- GeSe glass, reaction Ge-Se + HCl → Ge-Cl + H-Se of one molecule with one Ge-Se bond, a single typical 2.4 Å bond between the attacked Ge (bound to 4 Se) and the leaving Se (bound to 2 Ge, bond angle 98°): r2SCAN on r2SCAN+rVV10 geometries (remark: the same calculation in r2SCAN+rVV10 missed its lab check on reaction energies; a learned potential made the glass) reaction energy (from the free gas and the empty glass, negative if favourable) 1.11 eV
- reaction Si3H8* → SiH3SiH2SiH2* + H* on Si-terminated MnP-type RhSi(011) (axes b < a < c) precovered with 4.4 CH2CHCH2 per nm², lateral cell area: 1.58 nm²: RPBE//rev-vdW-DF2 (remark: not checked against measurements; a bond is so stretched that an adsorbate may be little more than its pieces; the layer rearranges into a higher form than its reference, and a lower one may exist) reaction energy (each species adsorbed separately) -0.39 eV
- the reaction Mo(NH3)P* → MoP* + NH3* on Mo/N-terminated β-Mo2N(001): RPBE//rev-vdW-DF2 (remark: this method puts whole depositions too far uphill; the program warned about an electronic state) reaction energy (each species adsorbed separately) 0.34 eV
- surface reaction CF2C(O)CHC(CF3)O* → CF3C(O)CHC(CF)O* + F* over η2-CuAl(001) (Al/Cu termination, b < c < a setting): r2SCAN+rVV10//rev-vdW-DF2 (remark: not checked against measurements) reaction energy (each species adsorbed separately) -1.74 eV
- bare Pt(111), reaction GeH4 → GeH3* + H* (dissociative adsorption), 1.07 nm² cell: RPBE//r2SCAN+rVV10 (remark: not checked against measurements; its electronic state is in doubt) reaction energy (from the separated reactants to the product, at the best site found) -0.96 eV
- reaction H2O* + O* → 2 OH* on Si-terminated HfSi(210) (axes b < c < a): optB88-vdW//rev-vdW-DF2 (remark: not checked against measurements) reaction energy (each species adsorbed separately) 0.11 eV
- amorphous SiO2 with 4.1 OH per nm², etch step (*O)3Si(OH) + HF(g) + NH3(g) → (*O)2SiF(OH) + *OH + NH3(g) (HF breaking the Si-O back bond, with NH3 as the proton's relay), at a site where one Si atom starts bonded to O at 1.59, O at 1.61, O at 1.64, O at 1.65 Å, 1.45 nm² cell: RPBE//r2SCAN+rVV10 (remark: not checked against measurements; one patch of a glass that a learned potential made; one site of one small amorphous model; the surface is metastable, as it has a lower form) reaction energy (from the separated reactants to the separated products) -1.20 eV, reaction energy (from the separated reactants to the separated products, at the best site found) -1.25 eV, reaction energy (from the separated reactants to the adsorbed products, before desorption) -1.64 eV, desorption energy of the gaseous product 0.43 eV
- CH3CH2I* → CH3CHI* + H* on acac-precovered Mo(110) (2.3 acac/nm²), 1.75 nm² cell, acac: acetylacetonate: r2SCAN+rVV10//rev-vdW-DF2 (remark: not checked against measurements; an adsorbed state may be short-lived; the layer has a lower arrangement that the search missed) reaction energy (each species adsorbed separately) -0.14 eV
- H-covered Ge(110) surface, apart from the reacting sites, reaction GeH3SiH3(g) → GeH3* + SiH3* (dissociative adsorption) at two bonded surface atoms (bare Ge and bare Ge), lateral cell area of 1.36 nm²: rev-vdW-DF2//r2SCAN+rVV10 (remark: not checked against measurements; other bonds change too; the product isn't quite the equation's) reaction energy (from the separated reactants to the product) -0.27 eV
- *CF2O → *CFO + *F over Ir(100): r2SCAN+rVV10//rev-vdW-DF2 (remark: not checked against measurements) reaction energy (each species adsorbed separately) -1.00 eV
- elementary step CHCC(O)CHCHCC* + * → CCCHCHCO* + CHC* on Rh(100): optB88-vdW//rev-vdW-DF2 (remark: not checked against measurements) reaction energy (each species adsorbed separately) -0.54 eV
- clean InAs(111)B-2×2, reaction Sb(CH3)3(g) → Sb(CH3)2* + CH3* (dissociative adsorption) at two atoms of one trimer (bare As and bare As), 1.92 nm² cell: RPBE//r2SCAN+rVV10 (remark: not checked against measurements; other bonds change too) reaction energy (from the separated reactants to the product) 1.17 eV
- otherwise unpassivated GaN(10-10) surface, reaction GaCl2* + H* → GaCl* + HCl(g) (elimination from an adsorbed fragment; the group's Cl leaves with the other site's H) at two bonded surface atoms (Ga-H and N-GaCl2), lateral cell area of 1.32 nm²: rev-vdW-DF2//r2SCAN+rVV10 (remark: not checked against measurements; the surface rearranged as it relaxed) reaction energy (to the separated products) 1.25 eV
- reaction Mo((CH3)3CN)2(CH3NCH2)(N(CH3)2)* → Mo((CH3)3CN)2(N(CH3)2)* + CH3NCH2* on Mo/Si-terminated tetragonal MoSi2(110): r2SCAN+rVV10//rev-vdW-DF2 (remark: this method puts whole depositions too far uphill) reaction energy (each species adsorbed separately) -1.67 eV
- the reaction CHOH* → HCO* + H* on Si-terminated ZrSi2(021) (axes c < a < b): RPBE//rev-vdW-DF2 (remark: not checked against measurements) reaction energy (each species adsorbed separately) -0.68 eV
- surface reaction Al(CH3)3Cl* + RuCl3* ⟶ Al(CH3)2Cl* + Ru(CH3)Cl3* on the Al/Ru-terminated RuAl(110) slab: rev-vdW-DF2 (remark: this method puts whole depositions too far uphill) reaction energy (each species adsorbed separately) -1.62 eV